Calculated properties

* ordered In0.2Al0.8P0.8As0.2 (R3m): hybrid DFT (HSE06) calculated minimum direct band gap 2.804 eV
* Cd2SnSiP4 (I-4): r2SCAN+SOC calculated minimum direct band gap 1.570 eV
* Li2GeSe2Te (Imm2), biaxially strained by +3% in the (001) plane: hybrid DFT (HSE06) calculated minimum direct band gap 1.752 eV
* BaCu2O2 (I4_1/amd), [100], [001] shear strain component = +1.5%: hybrid DFT (HSE06) calculated minimum direct band gap 2.605 eV, strain energy per atom 0.255 meV atom⁻¹, τ_shear 0.328 GPa
* ZnGa2SiAs4 (I-42m), biaxially strained by +2% in the (100) plane: hybrid DFT (HSE06) calculated minimum direct band gap 1.343 eV, strain energy per atom 6.729 meV atom⁻¹, average in-plane stress (σxx + σyy)/2 (tensile > 0) 2.357 GPa
* H2InI5 (P1): rVV10 calculated minimum direct band gap 1.787 eV
* ordered Ga0.875Al0.125N (P3m1): DFT (r2SCAN) calculated minimum direct band gap 2.524 eV
* ordered CsO4I0.5Br0.5 (I-4m2), biaxially strained by +1.5% in the (001) plane: DD-RSH-CAM calculated minimum direct band gap 8.213 eV
* Pb3Zn2S5 (C2/m): PBE0 calculated minimum direct band gap 1.608 eV
* BaZrAs2O8 (C2/m), keeping the BaTiAs2O8 lattice: HSE12+SOC calculated minimum direct band gap 6.513 eV
* ScInSe2 (P6_3/mmc), biaxially strained by -1% in the (0001) plane: DFT (r2SCAN) calculated minimum direct band gap 1.155 eV
* GaB2P2Sb (P3m1), 5 GPa: DFT (r2SCAN) calculated minimum direct band gap 0.727 eV
* ordered Si0.5Sn0.5 (P-6m2), biaxially strained by -2% in the (0001) plane: hybrid DFT (HSE06) calculated minimum direct band gap 1.015 eV
* Pb2SnSe2Te (P-3m1), +4.5% biaxial strain parallel to (10-10), zero out-of-plane strain: DFT (r2SCAN) calculated minimum direct band gap 0.659 eV
* Sr2CaSe3 (P-3m1): DFT (r2SCAN) calculated minimum direct band gap 3.281 eV
* Au2HgSiS2Se2 (C2): hybrid DFT (HSE06) calculated minimum direct band gap 2.869 eV